Simulation summary

1. InGa<sub>5</sub>Al<sub>2</sub>N<sub>8</sub> [No. 111], neutral vacant Al site (VAl) (site 2 of 2), 32-atom simulation cell, with respect to the elemental phases: DFT (r2SCAN) formation enthalpy 9.2 eV
2. zinc titanium nitride (ZnTiN<sub>2</sub>) [No. 122], neutral Zn on the Ti site (ZnTi), 40-atom simulation cell, with respect to the elemental phases: DFT (r2SCAN) formation enthalpy 7.0 eV
3. LaNiAgSi<sub>2</sub> [No. 129], neutral vacant Ag site (VAg), 30-atom simulation cell, with respect to the elemental phases: PET-OMat-S (machine-learned potential) formation enthalpy 1.3 eV
4. Ta<sub>4</sub>CuGa [No. 97], neutral vacant Ta site (VTa), 24-atom simulation cell, with respect to the elemental phases: r²SCAN+SOC (remark: doubtful: it includes the strain energy of another functional's geometry) formation enthalpy 3.8 eV
5. IrAu<sub>2</sub>Zn<sub>5</sub> [No. 12], neutral Zn on the Au site (ZnAu), 32-atom simulation cell, with respect to the elemental phases: hybrid DFT (HSE06) (remark: doubtful: it includes the strain energy of another functional's geometry) formation enthalpy 0.2 eV
6. ZrPd14Bi [P4/mmm], neutral N interstitial, 32-atom cell, from the pure elements: hybrid DFT (HSE06) (remark: doubtful: it includes the strain energy of another functional's geometry) formation enthalpy 2.1 eV
7. lead hafnium oxide (PbHfO<sub>3</sub>) [No. 160], neutral vacant O site (VO), 35-atom simulation cell, with respect to the elemental phases: MACE-MPA-0+D3(BJ) (machine-learned potential) formation enthalpy 5.3 eV
8. CaYAgAl [No. 216], neutral Al on the Ag site (AlAg), 32-atom simulation cell, with respect to the elemental phases: PET-OMAD-S (machine-learned potential) formation enthalpy -0.1 eV